intermetallic Sc₂MoGa₅ in No. 107 by DFT (r2SCAN) => DOS at the Fermi level 0.43 per eV per atom
VRh6Al in P4/mmm by DFT (r2SCAN) => DOS at the Fermi level 0.67 per eV per atom
lanthanum rhodium zinc arsenide La₂Rh₄ZnAs₃ in No. 115 by DFT (r2SCAN) => DOS at the Fermi level 0.53 per eV per atom
lanthanum titanium iridium germanide La₂TiIr₄Ge₃ in No. 115 by DFT (r2SCAN) => DOS at the Fermi level 0.50 per eV per atom
La3Zn9Ga2 in Immm by DFT (r2SCAN) => DOS at the Fermi level 0.54 per eV per atom
intermetallic La₂Ga₂Al₅ in No. 123 by DFT (r2SCAN) => DOS at the Fermi level 0.27 per eV per atom
La2Rh2AuSi3 in Amm2 by DFT (r2SCAN) => DOS at the Fermi level 0.52 per eV per atom
intermetallic Ni₄Rh₄Cu in No. 139 by DFT (r2SCAN) => DOS at the Fermi level 1.00 per eV per atom